| formula | case | theory | remark | result |
|---|---|---|---|---|
| amorphous HfO2 with 6.7 OH per nm² | reaction Hf(NO3)4 → Hf(NO3)3* + NO3* at a full inhibitor layer of acetic acid (bound by AcOH + OH* → C2H3O2* + H2O; 6.7 per nm²), less one molecule per cell,, 1.19 nm² cell | HSE06-D3(BJ)//r2SCAN+rVV10 | not checked against measurements; one patch of a glass that a learned potential made | ΔE_rxn (separated reactants → adsorbed products) 0.03 eV |
| clean TiN (100) facet | reaction C2H5O* → C2H5* + O* at a full inhibitor layer of ethanol (bound by EtOH → C2H5O* + ½ H2; 6.7 per nm²), 1.78 nm² of surface per supercell | optB88-vdW//r2SCAN+rVV10 | r2SCAN+rVV10 missed its lab check on layers' densities and losses; the products may lie far above their lowest places | energy change of reaction, with the products still adsorbed 0.84 eV |
| amorphous SiO2 with 4.1 OH per nm² | reaction O-H* + Ru(EtCp)2 → O-Ru(EtCp)* + EtCpH (Ru(EtCp)2 = bis(ethylcyclopentadienyl)ruthenium) at a full inhibitor layer of (dimethylamino)dimethyl(3,3,3-trifluoropropyl)silane (bound by SiMe2(C2H4CF3)(NMe2) + H* → SiC5H10F3* + C2H7N; 2.1 per nm²), less one molecule per cell,, 1.45 nm² cell | HSE06-D3(BJ)//r2SCAN+rVV10 | not checked against measurements; one patch of a glass that a learned potential made; the slab has a lower form | ΔE_rxn (separated reactants → adsorbed products) 0.54 eV; ΔE_rxn (separated reactants → separated products) 1.79 eV |
| bare (110) face of tungsten | reaction [C6H5O]* + Hf(NMe2)4 → NMe2* + [C6H5O]Hf(NMe2)3* (Hf(NMe2)4 = tetrakis(dimethylamido)hafnium) at a full inhibitor layer of phenol (bound by phenol → C6H5O* + ½ H2; 2.7 per nm²), 1.48 nm² of surface per supercell | optB88-vdW//r2SCAN+rVV10 | not checked against measurements | ΔE_rxn (separated reactants → adsorbed products) -0.48 eV |
| bare (111) face of copper | reaction [C6H6N]* + Cu(hfac)2 → hfac* + [C6H6N]Cu(hfac) (Cu(hfac)2 = bis(hexafluoroacetylacetonato)copper) at a full inhibitor layer of aniline (bound by aniline → C6H6N* + ½ H2; 5.4 per nm²), less one molecule per cell,, 1.48 nm² of surface per supercell | rev-vdW-DF2//r2SCAN+rVV10 | not checked against measurements; a product has no bond to the surface, and might desorb; a surface atom is drawn up, over an unknown barrier | ΔE_rxn (separated reactants → separated products) 2.12 eV |
| bare (0001) face of ruthenium | reaction C3H8ClSi* + H2O → SiMe3Cl + OH* at a full inhibitor layer of chlorotrimethylsilane (bound by SiMe3Cl → SiC3H8Cl* + ½ H2; 2.5 per nm²), 1.57 nm² of surface per supercell | r2SCAN+rVV10 | this method missed its lab check on layers' densities and losses; other bonds change too; some of the layer's molecules broke further as it was packed | ΔE_rxn (separated reactants → adsorbed products) -1.20 eV; ΔE_rxn (separated reactants → separated products) -0.38 eV; by-product desorption energy 0.82 eV |